O3Rh2 in R-3c, +2% isotropic strain within the (0001) plane by PET-OMat-S (machine-learned potential) => volume 11.0 Å³ per atom
BiO2Se2V in Cmmm by MACE-MPA-0 (machine-learned potential) => volume 19.6 Å³ per atom
AsGaInSb in Cm by vdW-DF-cx => volume 29.3 Å³ per atom
B2CoFe3 in Fmm2 by DFT-PBE => volume 8.9 Å³ per atom